First-principles data

V_N defect in the interface region of Si3N4 on Si(001) (layer: amorphous Si3N4, distance from interface 2: 0.2 Å, bonded atoms: 3 Si) was studied in HISS (remark: one site in one model; a nearby site is lower; a lower state of another sort isn't counted; the same calculation in HSE06 missed its lab check), where its disproportionation energy U_eff for 2 D^q → D^(q+1) + D^(q−1), q = +2 equals 0.08 eV, its disproportionation energy U_eff for 2 D^q → D^(q+1) + D^(q−1), q = +1 equals 0.63 eV and its disproportionation energy U_eff for 2 D^q → D^(q+1) + D^(q−1), q = 0 equals 0.14 eV. The reaction O-H* + HfCl4 → O-HfCl3* + HCl at a full inhibitor layer of 1,3-diisopropylimidazol-2-ylidene (bound by IiPr + H* → C9H17N2*; 0.7 per nm²) on amorphous SiO2 with 4.1 OH/nm² (1.45 nm² slab cell, gas phase at 10 Pa) was studied in transition-state theory on r2SCAN+rVV10 (remark: not checked against measurements; one patch of a glass that a learned potential made; the slab has a lower form; with estimated vibrations), where its log10 of the desorption rate constant of the gaseous product in s⁻¹ at 250 °C equals 12.7 and its log10 of the reactive sticking coefficient at 250 °C equals 0.0. Within PBE0-D3(BJ) on r2SCAN+rVV10 geometries, the reaction Si-N + NH3 → Si-NH2 + H-N of one molecule with one Si-N bond in vitreous Si2N2O (one bond selected for low ETS, r = 1.79 Å, CN(attacked Si) = 4 N, CN(leaving N) = 3 Si, θ(Si–N–Si) = 93° and 156° relative to the bond) (remark: the same calculation in r2SCAN+rVV10 missed its lab check on reaction energies; a learned potential made the glass) is found to have a ΔE_rxn (vs. free molecule + empty glass, negative = favourable) of -0.71 eV. Within r2SCAN+rVV10//rev-vdW-DF2, CH3F adsorbed on δ-Ni2Si(100) (b < a < c setting) with Ni termination (remark: the same calculation in rev-vdW-DF2 missed its lab check on binding energies) is found to have a ΔG_ads (harmonic approximation, 200 °C, 10 Pa) of 0.55 eV, a ΔG_ads (harmonic approximation, 300 °C, 10 Pa) of 0.75 eV and a ΔG_ads (harmonic approximation, 400 °C, 10 Pa) of 0.95 eV. Within r2SCAN+rVV10, the reaction [C5H7O2]* + Hf(NMe2)4 → NMe2* + [C5H7O2]Hf(NMe2)3* (Hf(NMe2)4 = tetrakis(dimethylamido)hafnium) at a full inhibitor layer of acetylacetone (enol) (bound by Hacac → C5H7O2* + ½ H2; 2.7 per nm²) on clean Co(0001) (1.47 nm² surface unit cell) (remark: an unconfirmed saddle) is found to have a Bader charge of the reacting Co atom at the transition state of 0.32 e, a Bader charge of the reacting O atom at the transition state of -1.28 e, a Bader charge of the reacting Hf atom at the transition state of 2.45 e and a Bader charge of the reacting N atom at the transition state of -1.13 e. near-interfacial V_O in an amorphous HfO2/SiO2 bilayer, both layers amorphous (2.0 Å into the amorphous HfO2 from interface 1, total charge +1, reaction: H in the O vacancy → the vacancy + H on a nearby anion) was studied in HSE06 (remark: one path at one site in one model; not checked against measurements), where its ETS − EIS equals 2.86 eV. arsenic-substituted AlN in the wurtzite structure at an anion-site concentration of 4.17% (no external stress, supercell composition Al48N46As2) was studied in PBEsol (remark: the same calculation in r2SCAN+rVV10 missed its lab check), where its ε∞ perpendicular to c equals 4.84 and its high-frequency dielectric constant parallel to the c axis equals 5.16. Within ωB97M-V//ωB97X-D3(BJ), the gas-phase dissociative ionization e⁻ + SnMe2(OH) → SnMe2 + OH⁺ + 2 e⁻ (remark: not checked against measurements) is found to have a reaction threshold energy from thermochemistry at 0 K of 15.79 eV.